DFT results

## Co8Mn (I4/mmm, no. 139)
r²SCAN results
perceptual lightness L*: 83
CIELAB red-green coordinate a*: 1
b* (CIELAB color): 5
metric chroma C*ab: 5

## In3Au2Ca3 (P-62m, no. 189)
r²SCAN results
perceptual lightness L*: 84
CIELAB red-green coordinate a*: 0.00
b* (CIELAB color): 6
metric chroma C*ab: 6

## MgAg6Sb (P4/mmm)
r²SCAN results
perceptual lightness L*: 85
CIELAB red-green coordinate a*: 2
b* (CIELAB color): 3
metric chroma C*ab: 4

## Mo4W3Nb (Pmmm, no. 47)
r²SCAN results
perceptual lightness L*: 79
CIELAB red-green coordinate a*: 2
b* (CIELAB color): -1
metric chroma C*ab: 3

## Ag2Pd3Mg (Cmmm, no. 65)
r²SCAN results
perceptual lightness L*: 82
CIELAB red-green coordinate a*: 0.00
b* (CIELAB color): 5
metric chroma C*ab: 5

## ZnPd5Hf (P4/mmm, no. 123)
r²SCAN results
perceptual lightness L*: 77
CIELAB red-green coordinate a*: -2
b* (CIELAB color): -9
metric chroma C*ab: 9

## La4In5Ge2 (P2/m)
r²SCAN results
perceptual lightness L*: 77
CIELAB red-green coordinate a*: 0.00
b* (CIELAB color): 3
metric chroma C*ab: 3

## Sn3Pt2RuLa3 (P-62m, no. 189)
r²SCAN results
perceptual lightness L*: 74
CIELAB red-green coordinate a*: 2
b* (CIELAB color): 1
metric chroma C*ab: 3

## Zn4Cu5Ni (P4/mmm, no. 123)
r²SCAN results
perceptual lightness L*: 91
CIELAB red-green coordinate a*: -6
b* (CIELAB color): 21
metric chroma C*ab: 22

## Mg2Pd8Sn (C2/m)
r²SCAN results
perceptual lightness L*: 81
CIELAB red-green coordinate a*: 0.00
b* (CIELAB color): 4
metric chroma C*ab: 4

## TaTi3Sr4O12 (Im-3m, no. 229)
r²SCAN+U results
perceptual lightness L*: 40
CIELAB red-green coordinate a*: -2
b* (CIELAB color): -6
metric chroma C*ab: 6

## Pt3Rh2Ta3 (Immm, no. 71)
r²SCAN results
perceptual lightness L*: 81
CIELAB red-green coordinate a*: 0.00
b* (CIELAB color): 2
metric chroma C*ab: 2